Calculated properties

According to r²SCAN+rVV10 with independent particles and HSE06's gap, where absorption reaches 1 per μm, hexagonal InS (space group #194) has a photon energy at which absorption reaches 1 per μm of 1.77 eV.

According to derived from AMSET without the carriers' screening of phonons (r²SCAN's bands fitted to HSE06's, with spin-orbit coupling), and from the phonons' Boltzmann equation (r²SCAN+rVV10), Hg2CdZnTe4 (space group I-42m) (temperature: 300) has a peak figure of merit with holes at 600 K for the lattice scaled from 300 K of 1.02.

At the DFT (r2SCAN) level, rhombohedral Ti2PbGeO6 (space group #146) shows a static permittivity of 28.2.

According to Boltzmann equation in r²SCAN+rVV10, orthorhombic AlGe2Si2As (space group #31) has a share of the lattice thermal conductivity that is tunnelling between modes at 300 K by the Boltzmann equation in r2SCAN of 1.79 %, a mean width of the phonons, as a share of their frequency, at 300 K by the Boltzmann equation in r2SCAN of 0.19 % and a mean lattice thermal conductivity in r2SCAN with dispersion forces at 300 K of 68.6 W/(m K).

At the DFT (r2SCAN) level, hexagonal HgPdEr (space group #189) shows a bulk modulus of 101 GPa.

At the DFT (r2SCAN) level, ZrSn2O6 (space group Pbcn) (temperature: 300) shows a lattice thermal conductivity along c at 300 K by the Boltzmann equation in r2SCAN of 13.67 W/(m K) and a ratio of the lattice thermal conductivity to the linear expansion at 300 K in r2SCAN of 3.71 MW/m.

According to DFT (r2SCAN), rhombohedral Cu4Ge3O8 (space group #166) (temperature: 600, doping: 21) has a ratio of the best axis's peak power factor with electrons at 600 K to the worst axis's at that doping of 1.5, a complexity factor with 10²¹ holes per cm³ at 600 K of 2.1 and a ratio of the best axis's peak power factor with holes at 600 K to the worst axis's at that doping of 1.7.

According to DFT (r2SCAN), the orthorhombic Sc2Ba2O5(110) surface (space group #55) has a surface energy of 0.83 J/m².

According to DFT (PBEsol), Sc3FeCo8Al4 (space group I4/mmm) has a density of 6.47 g/cm³, an energy above competing phases of 30 meV/atom and a states at Fermi level of 0.28 per eV per atom.

At the Boltzmann equation in PET-MAD, on a structure that the potential relaxed and DFT didn't level, cubic SrK6I8 (space group #225) (temperature: 300) shows a mean width of the phonons, as a share of their frequency, at 300 K by the Boltzmann equation in a learned potential of 5.49 %.

According to DFT (r2SCAN), wurtzite-derived orthorhombic SnZnN2 (space group #33) has a density of 6.53 g/cm³, an energy above competing phases of -69 meV/atom and a cohesive energy of 3.64 eV/atom.

At the r²SCAN+U level, monoclinic MoLi4O5 (space group #15) shows an energy of formation of -2.23 eV per atom.